Computed values

| compound | case | method | electron affinity [eV] |
|---|---|---|---|
| ZrSnS4 | sheet | DFT-PBEsol | 6.34 |